Calculated properties

## La2Rh2In (P4/mbm), (100) surface, 7.6 Å film
hybrid DFT (HSE06) results
work function: 2.2 eV

## PrTiGe (P4/nmm), (100) surface, 4.0 Å film
PBEsol+SOC results
work function: 3.0 eV

## Sc2SiSe (0 0 1) (Cmcm, No. 63), slab thickness = 3.7 Å
DFT (LDA) results
work function: 3.5 eV

## NbSn2S6, neutral S vacancy (next to 1 Nb and 2 Sn) in a sheet, 27-atom cell
hybrid DFT (HSE06) results
remark: doubtful
work function: 5.5 eV

## Rh2Ca2Sb (1 0 0) (C2/c, No. 15), slab thickness = 14.4 Å
hybrid DFT (HSE06) results
work function: 3.2 eV

## MgSr8Ba2 (1 1 0) (C2/m, No. 12), slab thickness = 12.1 Å
DFT (r2SCAN) results
work function: 2.4 eV

## ZnTaTiC, (11-20)-cut slab, ~9 Å thick, indexed on the ordered crystal's axes
BLYP results
work function: 3.0 eV

## ScGdGe (1 0 0) (I4/mmm, No. 139), slab thickness = 4.2 Å
HSE12s results
work function: 3.1 eV